First-principles data

PBEsol+D3(BJ) run on La₈O₈TeSSe₂ (space group C2/m) (remark: doubtful: it includes the strain energy of another functional's geometry) finished: energy of mixing ΔE_mix (reference states: La₄O₄SSe and La₄O₄TeSe, both in space group P2/m) = 11.03 meV/atom